crystal  case  theory  remark  result
metal-ferroelectric-metal stack of (111)-oriented Pca2_1 Hf0.5Zr0.5O2 and Pt(111) electrodes at zero bias  6 cation planes thick, ordered alloy, fcc Pt strained to fit the film, abrupt single-domain model, polarization counted from cubic fluorite, polarized from bottom to top, with one O vacancy just above cation plane 1 from the bottom (by its place in the cubic fluorite), on a site that is threefold in the bulk, one per 45 Å², neutral cell  LDA on r2SCAN+rVV10 geometries  not checked against measurements; an electrode reconstructed; the vacancy moved to another sort of site, and these values are for that one; includes a slide or shear of the stack  defect formation energy of the vacancy (chemical potential from O2 at 0 K, no correction applied) 2.69 eV
short-circuited Ru(0001)/Pca2_1-HfO2(111)/Ru(0001) heterostructure  6 cation planes thick, hcp Ru strained to fit the film, abrupt single-domain model, polarization counted from cubic fluorite, polarized from bottom to top, with one O vacancy just under cation plane 2 from the bottom (by its place in the cubic fluorite), on a site that is fourfold in the bulk, one per 45 Å², neutral cell  LDA on r2SCAN+rVV10 geometries  not checked against measurements; includes a local reversal of the film's polarization  defect formation energy of the vacancy (chemical potential from O2 at 0 K, no correction applied) 6.60 eV
a shorted capacitor of wurtzite AlN (0001) between O-ended RuO2(101) electrodes  8 cation planes thick, rutile RuO2 strained to fit the film, single domain, polarized from bottom to top, with one N vacancy in the outermost layer at the bottom interface, one per 50 Å², neutral cell  r2SCAN+rVV10  not checked against measurements; an electrode reconstructed; the defect may be spread over several sites  defect formation energy of the vacancy (chemical potential from N2 at 0 K, no correction applied) -1.50 eV; number of electrons donated by the defect to the bottom electrode's own atoms (Bader analysis) -0.03; net electrons gained by the top electrode's host atoms from the defect (QTAIM) 0.02